Calculations on CoCp2 adsorbed on bare Ta(110) (coverage 0.81 per nm², intact) with r2SCAN+rVV10 (remark: partly dissociated, with a bond stretched by over 18%; at best metastable, as a reacted form is lower in r2SCAN+rVV10) yield a net Bader charge on the adsorbate of -3.51 e, a work function change on adsorption of -1.33 eV and a magnitude of the adsorbate's Hirshfeld spin moment of 0.00 μB.
With r2SCAN+rVV10//rev-vdW-DF2, we obtain for the reaction CH3CH(CH3)OH* → CH3CH(CH3)O* + H* on Si/Ti-terminated Ti5Si3(0001) (remark: not checked against measurements; run without spin, with rev-vdW-DF2's change with spin added; the program warned about an electronic state) a reaction energy (each species adsorbed separately) of -3.12 eV.
Calculations on RuCp2 adsorbed on Si(111), with one OH on each top Si atom (coverage 0.87 per nm², intact) with rev-vdW-DF2//r2SCAN+rVV10 (remark: not checked against measurements; an idealized termination) yield an adsorption energy (negative if bound) of -0.54 eV.
Calculations on gaseous SiF3(dmae) (name: (2-dimethylaminoethoxy)trifluorosilane) with binary-encounter-Bethe (BEB) theory on G0W0 levels//ωB97X-D3(BJ) (remark: not checked against measurements) yield an electron-impact ionization rate coefficient (Maxwellian electrons, kT = 2 eV) of 1.6e-16 m³/s, an electron-impact ionization rate coefficient (Maxwellian electrons, kT = 3 eV) of 1.8e-15 m³/s, an electron-impact ionization rate coefficient (Maxwellian electrons, kT = 5 eV) of 1.6e-14 m³/s and an electron-impact ionization rate coefficient (Maxwellian electrons, kT = 10 eV) of 1e-13 m³/s.
Calculations on aqueous HF-assisted peracetic acid oxidation of the Si-Si bond of SiF₃-SiH₃, a cluster model for silicon (3 more explicit waters, c(etchant) = 1 mol/L, etchant preassembled, oxidation in multiple steps) with ωB97M-V/C-PCM//B3LYP-D4 (remark: this method missed its lab check) yield a Gibbs energy barrier at 25 °C (largest rise from the reactants or any minimum reached first) of 60.1 kJ/mol and a log10 of the Eyring rate per bond in s⁻¹ (25 °C, 1 mol/L of preassociated etchant) of 2.3.
With hybrid DFT (HSE06), we obtain for substitutional Sc on the Hf site adjacent to substitutional F on the O site in baddeleyite-type hafnium(IV) oxide (ground-state configuration in each charge state) (remark: the supercell may bias an open shell's anisotropy; not checked against measurements) a slope of the formation energy with tensile biaxial strain in the (001) plane (charge +1, Fermi level at the valence band top) of -5 meV/% and a slope of the formation energy with tensile strain under uniaxial stress along [100] (charge +1, Fermi level at the valence band top) of 2 meV/%.
Calculations on a C atom (in a molecule with no bond to the surface; bonded to 3 H and N; one of 2 alike) of intact adsorbed SiMe3(NMe2) on 1 ML H(fcc)/Ru(0001) (adsorption density 0.99 nm⁻²) with PBEsol ΔSCF on r2SCAN+rVV10 geometries (remark: its lab check passed, but had no case like this) yield a core-level C 1s binding energy (from the Fermi level, calibrated to one measured line) of 285.01 eV.
Calculations on O_i point defect near the interface of a-HfO₂ on a-Al₂O₃ (at a depth of 1.8 Å in amorphous HfO₂ from interface 1, bonded to 2 Al + 1 O for q = +2 and to 4 Al for q = -2) with HISS (remark: one site in one model; the defect moves or rebonds away from this site; not converged with the cell's size; its depth differs with its charge; the same calculation in HSE06 missed its lab check) yield a transition level above valence band of amorphous HfO2 (0/-2) of 2.35 eV.
With HSE06 on r2SCAN geometries, we obtain for I-doped CdTe (F-43m, 9.0×10²⁰ cm⁻³, 6.25% of Te sites substituted) (periodic doping, neutral charge state, lattice vectors held at pristine r2SCAN+rVV10 values, SOC off) (remark: this method missed its lab check; the sampled k-points may miss some valleys) a Fermi level above the valence band edge of 2.719 eV, a rise of the absorption edge of 1.314 eV, an optical effective mass of the electrons of 0.361 m_e and a unscreened plasma energy of 1.86 eV.
With DD-r2SCAN, we obtain for an In vacancy defect adjacent to substitutional Mg on the Zn site in indium gallium zinc oxide (P2/m) (with an ordered cation distribution, In sublattice site surrounded by 6 O at 2.19 Å on average, net spin moment 2 μB when the charge is -1 and 1 μB when it is -2) (remark: the same atoms are lower as another defect) a transition level above valence band (-1/-2) of 2.00 eV and a transition level below conduction band (-1/-2) of 2.08 eV.
Calculations on a Si atom (in SiH3; bonded to 3 H, and to Ge of the surface) of the adsorbed product of the step SiH3(NiPr2) → SiH3* + NiPr2* on clean Ge(100)-p(2×2) with buckled dimers (adsorption density 0.78 nm⁻²) with r2SCAN+rVV10 (remark: the product may have lower forms) yield a bond length Si-H of 1.49 Å, a bond length Si-Ge (to the surface) of 2.38 Å and a height above the adsorbate-free surface's top heavy atom of 1.7 Å.
With PBEsol on HSE06 geometries, we obtain for B on C's site next to Cl on C's site in 4H-SiC (P63mc) (4H polytype, charge +1, spin 1/2, on the hexagonal site of C and the quasi-cubic site of C, about Cs symmetry, nucleus: Si with 3 C at 1.83 to 1.84 Å, 1 Cl at 2.49 Å and 3 Si at 2.61 to 2.62 Å, with the most spin) a net spin on the atom (in its Voronoi cell) of 0.281 electrons.
Calculations on the transition state of the gas-phase oxidative addition Rh(hfac)(CO)2 + N2H4 → Rh(hfac)(NH2)2(CO)2 (singlet path; hfac: hexafluoroacetylacetonate) with ωB97X-D3(BJ) (remark: spin-contaminated) yield a magnitude of the imaginary frequency of 577 cm-1, a total Hirshfeld charge on the first reactant's atoms of -0.01 e and a magnitude of the net spin population on the first reactant's atoms of 0.40.
Calculations on gaseous GeCl3(acac) (name: (acetylacetonato)trichlorogermane) with binary-encounter-Bethe (BEB) theory on Hartree-Fock orbitals with an ωB97M-V threshold (remark: this method missed its lab check) yield a peak total electron-impact ionization cross section of 24.6 Å².
Calculations on gaseous Fe(chd)(CO)2 (name: dicarbonyl(1,3-cyclohexadiene)iron) with G0W0@ωB97X-D3(BJ)//ωB97X-D3(BJ) (remark: not checked against measurements; a ground state's spin is unsure) yield a binding energy of occupied level 19 (counted from the highest, with levels of like energy grouped) of 18.7 eV, a binding energy of occupied level 20 (counted from the highest, with levels of like energy grouped) of 19.8 eV, a binding energy of occupied level 21 (counted from the highest, with levels of like energy grouped) of 23.2 eV, a binding energy of occupied level 22 (counted from the highest, with levels of like energy grouped) of 23.9 eV, a binding energy of occupied level 23 (counted from the highest, with levels of like energy grouped) of 26.3 eV and a binding energy of occupied level 24 (counted from the highest, with levels of like energy grouped) of 34.3 eV.
Calculations on a Si atom (bonded to 4 O at 1.58 to 1.78 Å; 2.6 Å from the defect's centre; 4.9 Å into the amorphous SiO2 from the interface) at an O vacancy (charge +2; 3.0 Å into the amorphous SiO2 from the interface) in a stack of o-Hf₀.₅Zr₀.₅O₂(100) on a-SiO₂ with HSE06 ΔSCF (remark: atoms' shifts narrowly missed their lab check; one small model of the interface; the alloy is an ordered stand-in; the frozen core made Si's shifts 12% too large in test molecules) yield a core-level Si 2p binding-energy shift (relative to the same atom without the defect) of 2.15 eV.
With DD-PBE0 on HSE06 geometries, we obtain for substitutional Co on the Al site in wurtzite aluminium nitride (P6₃mc) (charge -2, spin 1, about C1 symmetry, nucleus: Al with 4 N at 1.81 to 1.94 Å, 3.01 Å from the atom with the most spin) (remark: the isotropic part lacks core polarization) an isotropic ²⁷Al hyperfine coupling a of 2.29 MHz and an axial ²⁷Al hyperfine coupling b (A∥ = a + 2b) of 0.81 MHz.
With DFT (r2SCAN), we obtain for Ta substituting for W at the (211) twin boundary in C11b WSi2 (most stable site, one solute atom per 0.85 nm²) a shortest Ta-Si distance from the solute of 2.49 Å, a shortest Ta-W distance from the solute of 3.30 Å, a Bader charge of the Ta solute of 0.88 e and a Voronoi volume of the Ta solute of 14.6 Å³.
With PBEsol on r2SCAN geometries, we obtain for a primary Te recoil in diantimony tritelluride (tetradymite, 3 Sb neighbours, 140 atoms, 0 K, r2SCAN+rVV10 lattice, kick ~3° from a bond line, directed away from the bonded atom, 86° off the nearest bond, θ = 122° from c, impact parameter 1.2 Å at the Te atom 3.7 Å downstream, one simulation after a 11.9 eV kick) (remark: not checked against measurements) an energy stored in the relaxed damage of 2.77 eV.
Calculations on Al-terminated D0₂₃-ZrAl₃(110) with adsorbed Al(CH₃CH(CH₂)CH₃)2F with r2SCAN+rVV10//rev-vdW-DF2 (remark: the same calculation in rev-vdW-DF2 missed its lab check on binding energies; some starts fell apart, so it may be short-lived) yield a harmonic free energy of adsorption at 10 Pa (200 °C) of -0.51 eV, a harmonic free energy of adsorption at 10 Pa (300 °C) of -0.21 eV and a harmonic free energy of adsorption at 10 Pa (400 °C) of 0.09 eV.
With HSE06//r2SCAN+rVV10, we obtain for the reaction HCl(g) → HCl(surface, split or whole) on GaN(0001) with 5.7 × 10¹⁴ HCl/cm² adsorbed on an initial termination of 75% Ga–OH and 25% Ga–H₂O (1.05 nm² supercell) (remark: not checked against measurements; a rebuilt layer, which a real surface needn't reach; the polar slab has an unscreened field; the starting surface has a lower form) a mean reaction energy (from 3.8 per nm² up to this coverage) of -0.70 eV.
With RPBE//rev-vdW-DF2, we obtain for Ta(CH₃O)₄(NH)* decomposition to Ta(CH₃O)₃(NH)* and CH₃O* over the N-terminated (101̄1) facet of epsilon-TaN (remark: this method puts whole depositions too far uphill) a reaction energy (each species adsorbed separately) of -1.26 eV.
Calculations on a surface Zr atom (bonded to 6 O, and to Cl of the adsorbate; 1.1 Å below the adsorbate-free surface's top heavy atom; one of 2 alike) beside intact adsorbed SiHCl3 on bare (1̄11) surface of monoclinic ZrO₂ (adsorption density 0.75 nm⁻²) with HSE06 ΔSCF on r2SCAN+rVV10 geometries (remark: its lab check passed, but had no case like this; at best metastable, as a reacted form is lower; less sure for a transition metal in a compound) yield a core-level Zr 3d5/2 binding-energy shift (relative to the substrate's own line) of 0.12 eV.
With rev-vdW-DF2 on r2SCAN+rVV10 geometries, we obtain for the reaction Si-O + H2 → Si-H + H-O of one molecule with one Si-O bond in amorphous phase of La₂Si₂O₇ (bond with min. ETS among those tested) (remark: barely checked against measurements; a learned potential made the glass; probably about 0.2 eV too low, to judge by coupled cluster on molecules; the search is unsure in glasses with a metal; the attacked bond doesn't fully break) an activation barrier (from the molecule's lowest state beside the bond) of 1.33 eV.
With r2SCAN+rVV10, we obtain for migration of C atoms through the bulk rhodium lattice (remark: the same calculation in r2SCAN missed its lab check) a migration barrier of the interstitial C of 1.68 eV.
With DFT (r2SCAN), we obtain for the recoil ejection of MoF from the surface of F/Mo(100) at a coverage of 7.6 atoms/nm² (whole-group outward normal kick of MoF (shared ligands counted), surface bonds 9 Mo-Mo + 1 Mo-F + 1 F-Mo, Mo depth 1.52 Å below the highest atom, 0.79 nm² cell at 0 K) a mean Bader charge of the F bonded to it (before the kick) of -0.67 e and a mean Bader charge of the Mo bonded to it (before the kick) of 0.21 e.
With r2SCAN with half a core hole, we obtain for an O atom (neighbours Zn at 2.01 Å (which has 4 O), In at 2.11 Å (5 O), In at 2.20 Å (5 O), In at 2.32 Å (4 O); 3.29 Å from the defect) at an O vacancy (charge 0; the missing O was bonded to 3 In; nearest metals In at 1.4 Å, In at 2.1 Å, In at 2.4 Å, In at 3.3 Å and In at 3.3 Å) in amorphous In-Zn-O with In:Zn = 2:1 (1 eV line broadening, absolute energy scale set by the measured peak of ZnO) (remark: such values missed their lab check; a learned potential made the glass) an onset of the O K-edge absorption (where the cross-section reaches 0.25 Mb) of 531.28 eV, a centroid of the O K-edge absorption (over 528 to 548 eV) of 538.08 eV and a peak energy of the O K-edge absorption (the only peak) of 535.0 eV.
Calculations on the band of the antisymmetric deformation of CH3 bonded to Si (6 modes per cell) at the reacting site before the step O-SiMe3* + ZrCp(NMe2)3 → O-Zr(C5H5)(NMe2)2* + SiMe3(NMe2) (earlier: SiMe3(NMe2) binds at O-H and loses NMe2 as HNMe2) on (101)-oriented alpha-cristobalite SiO₂ with 4.9 Q3 Si-OH surface sites per nm² (1.6 nm² surface cell) with rev-vdW-DF2 (remark: not checked against measurements) yield an infrared intensity (per cell, field normal to the surface) of 8.1 km/mol.
With DFT (r2SCAN), we obtain for an O atom (bonded to 3 In; to 4 In without the defect; 3.53 Å from the defect) at interstitial H (charge -1; as a hydroxyl; nearest metals In at 2.6 Å, Ga at 2.6 Å, In at 2.6 Å, In at 2.6 Å and Ga at 2.9 Å) in amorphous InGaZnO_x (In/Ga/Zn molar ratio 3/2/1) (remark: such values missed their lab check; a learned potential made the glass; it may ionize in a larger cell; metals trap two of the electrons, and in HSE06 such forms are almost never as stable as charge +1) a quadrupole coupling C_Q of ¹⁷O of 2.22 MHz and a field-gradient asymmetry η of 0.47.
With r2SCAN+rVV10, we obtain for MoO₂Cl₂ on an initially clean (110) surface of InAs (adsorbed without dissociation, 0.64/nm²) a net Bader charge on the adsorbate of -0.55 e and a vacuum level shift on adsorption of 0.36 eV.
With DFT (r2SCAN), we obtain for a Ga atom (bonded to 5 O; 3.13 Å from the defect) at an O vacancy holding two H (charge +2; as one H on metal and a hydroxyl; the missing O was bonded to 1 In and 2 Ga; nearest metals Ga at 1.8 Å, Ga at 1.9 Å, In at 2.3 Å, Ga at 3.1 Å and Ga at 3.3 Å) in amorphous In-Ga-O with In:Ga = 1:5 (remark: such values missed their lab check; a learned potential made the glass; the sign means little, as η is near 1) a quadrupole coupling C_Q of ⁷¹Ga of 10.0 MHz and a field-gradient asymmetry η of 0.95.
With DFT (r2SCAN), we obtain for yttrium sesquioxide (Ia3̄) (C-type structure, uniaxial tensile stress along [100]) (remark: past the first instability in r2SCAN) a transverse strain (along [010], at 20% tensile strain) of -5.5 %, a transverse strain (along [010], at 20.6% tensile strain) of -6.8 %, a transverse strain (along [010], at 21.2% tensile strain) of -7.6 %, a transverse strain (along [010], at 22.5% tensile strain) of -10.5 %, a transverse strain (along [010], at 23.1% tensile strain) of -11.6 % and a transverse strain (along [010], at 23.8% tensile strain) of -12.7 %.